Calculated properties

We ran LAK on the Te_Br defect in titanium(III) oxybromide (Pmmn, #59) (with 25% tellurium) and found that its density of electronic states g(E) within roughly 0.4 eV on either side of the Fermi level is 0.584 states/eV per atom.
We ran DFT-PBEsol on WMo₅ (P2/m, #10) and found that its density of electronic states g(E) within roughly 0.4 eV on either side of the Fermi level is 0.610 states/eV per atom.
We ran DFT-PBE on hafnium(IV) carbide (I4/mmm, #139) ((001) biaxial strain, ε∥ = +0.5%) and found that its density of electronic states g(E) within roughly 0.4 eV on either side of the Fermi level is 0.147 states/eV per atom.
We ran DFT (LDA) on the V_S× defect in NbMoS₂Se₂ (P6̄m2, #187) (cell size N_atoms = 24) (remark: doubtful) and found that its density of electronic states g(E) within roughly 0.4 eV on either side of the Fermi level is 0.254 states/eV per atom.
We ran r²SCAN+rVV10 on CrWCN (Pmm2) and found that its density of electronic states g(E) within roughly 0.4 eV on either side of the Fermi level is 0.371 states/eV per atom.
We ran DFT (r2SCAN) on the K_Na defect in NaTh₃ (Pm3̄m, #221) (1 out of 8) and found that its density of electronic states g(E) within roughly 0.4 eV on either side of the Fermi level is 1.368 states/eV per atom.
When MgZn₂As₂P₄ (P4̄2m, #111) is calculated with DFT (LDA), the density of electronic states g(E) within roughly 0.4 eV on either side of the Fermi level is 0.249 states/eV per atom.
When the Al_Zn defect in Zn₂La (Fd3̄m, #227) (with 25% aluminum) is calculated with DFT-PBE, the density of electronic states g(E) within roughly 0.4 eV on either side of the Fermi level is 0.633 states/eV per atom.
When the Sn_Hg defect in CsHg₂ (Fd3̄m, #227) (with 6.25% tin) is calculated with DFT-PBEsol (remark: doubtful), the density of electronic states g(E) within roughly 0.4 eV on either side of the Fermi level is 0.556 states/eV per atom.
When the B_C defect in HfWC (P3m1, #156) (1 out of 9) is calculated with DFT (r2SCAN), the density of electronic states g(E) within roughly 0.4 eV on either side of the Fermi level is 0.393 states/eV per atom.
When CGe₄Si₇ (Cm, #8) is calculated with DFT-PBEsol, the density of electronic states g(E) within roughly 0.4 eV on either side of the Fermi level is 0.111 states/eV per atom.
When WSiC₂ (P6₃mc, #186) is calculated with SCAN, the density of electronic states g(E) within roughly 0.4 eV on either side of the Fermi level is 0.419 states/eV per atom.
When Y3Sb2As (Immm) is calculated with DFT-PBEsol, the density of electronic states g(E) within roughly 0.4 eV on either side of the Fermi level is 0.167 states/eV per atom.
When the V_Ti× defect in Ti₂TaNbAl₁₂ (Pmmm, #47) (cell size N_atoms = 32) is calculated with DFT (r2SCAN), the density of electronic states g(E) within roughly 0.4 eV on either side of the Fermi level is 0.307 states/eV per atom.
When the V_N× defect in Ti₄CN (Cmmm, #65) (cell size N_atoms = 24) is calculated with DFT (r2SCAN), the density of electronic states g(E) within roughly 0.4 eV on either side of the Fermi level is 0.605 states/eV per atom.
We ran LDA (VWN) on Nb₄Zn₂AgAl₆Si₃ (Pmm2, #25) and found that its density of electronic states g(E) within roughly 0.4 eV on either side of the Fermi level is 0.360 states/eV per atom.
We ran DFT-PBEsol on the Hf_Nb defect (site 1 of 2) in TiNb₂N₃ (Cmcm, #63) (with 12.5% hafnium) and found that its density of electronic states g(E) within roughly 0.4 eV on either side of the Fermi level is 0.385 states/eV per atom.
When the Nb_Ta defect in TaVWN₃ (P6̄, #174) (with 16.7% niobium) is calculated with optB88-vdW, the density of electronic states g(E) within roughly 0.4 eV on either side of the Fermi level is 0.568 states/eV per atom.
We ran DFT (r2SCAN) on the Ga_In defect in Zr₂InC MAX phase (1 out of 8) and found that its density of electronic states g(E) within roughly 0.4 eV on either side of the Fermi level is 0.303 states/eV per atom.
We ran SCAN on Na₆HgSb (P6̄m2, #187) and found that its density of electronic states g(E) within roughly 0.4 eV on either side of the Fermi level is 0.373 states/eV per atom.
When the As_S defect (site 3 of 4) in Sn₂S₂SeTe (P3m1, #156) (1 out of 12) is calculated with optB86b-vdW, the density of electronic states g(E) within roughly 0.4 eV on either side of the Fermi level is 0.271 states/eV per atom.
When the Te_Si× defect in hafnium silicon telluride (P4/nmm, #129) (cell size N_atoms = 24) is calculated with r²SCAN+D3(BJ), the density of electronic states g(E) within roughly 0.4 eV on either side of the Fermi level is 0.212 states/eV per atom.
When the Mn_Ti defect in C54 titanium disilicide (Fddd, #70) (1 out of 12) is calculated with DFT-PBEsol, the density of electronic states g(E) within roughly 0.4 eV on either side of the Fermi level is 0.364 states/eV per atom.
We ran DFT-PBEsol on the Sb_Si defect in fluorite-type cobalt disilicide (Fm3̄m, #225) (1 out of 16) and found that its density of electronic states g(E) within roughly 0.4 eV on either side of the Fermi level is 0.320 states/eV per atom.
When NbTi₃O₈ (Cmmm, #65) is calculated with r²SCAN+rVV10, the density of electronic states g(E) within roughly 0.4 eV on either side of the Fermi level is 0.498 states/eV per atom.
When the Pb_Mg defect in Mg₃Sc (Pm3̄m, #221) (1 out of 24) is calculated with DFT-PBEsol, the density of electronic states g(E) within roughly 0.4 eV on either side of the Fermi level is 0.820 states/eV per atom.
When Hf₂Au (I4/mmm, #139) is calculated with DFT-PBEsol, the density of electronic states g(E) within roughly 0.4 eV on either side of the Fermi level is 0.484 states/eV per atom.
We ran DFT-PBE on the In_Si defect (next to 6 Ni and 3 Pd) in Pd₃Ni₃GeSi₂ (P6̄, #174) (with 16.7% indium) and found that its density of electronic states g(E) within roughly 0.4 eV on either side of the Fermi level is 0.329 states/eV per atom.
We ran DFT (r2SCAN) on AgZn₂ (P6₃/mmc, #194) (remark: doubtful) and found that its density of electronic states g(E) within roughly 0.4 eV on either side of the Fermi level is 0.197 states/eV per atom.
We ran DFT-PBE on the Pt_Cu defect in NiCuAl₂ (P4/mmm, #123) (with 12.5% platinum) and found that its density of electronic states g(E) within roughly 0.4 eV on either side of the Fermi level is 0.263 states/eV per atom.
When the V_Si× defect in ditantalum silicide (I4/mcm, #140) (cell size N_atoms = 24) is calculated with DFT-PBE, the density of electronic states g(E) within roughly 0.4 eV on either side of the Fermi level is 0.658 states/eV per atom.
When Si2GeSn (P3m1) is calculated with DFT-PBEsol, the density of electronic states g(E) within roughly 0.4 eV on either side of the Fermi level is 0.137 states/eV per atom.